Computed values

compound	space group	system	method	remark	net magnetic moment [μB/atom]
PuPd₂Si₂	I4/mmm, tetragonal	+2.4% biaxial strain in the (110) plane	LDA (VWN)	-	0.0
MoMn2Al5	I4/mmm	-3% uniaxial strain along [100]	HSEsol	-	0.8
MnFe2Pb3	Cmmm	-	DFT-r2SCAN	-	1.5
MnCr₃Ga₄	P4/mmm, tetragonal	-	vdW-DF-cx+SOC	-	1.2
Mn3Ir4Ga	Pmmm	-	TASK	-	1.4
TbPtC₂	Amm2, orthorhombic	-	MS-B86bl	-	1.5
K₂FeFCl₄	P4/mmm, tetragonal	-	DFT-HSE06	not the ground state	0.6
Sr2MnO3	C2/c	+1% biaxial strain in the (001) plane	DFT-r2SCAN	not the ground state	0.8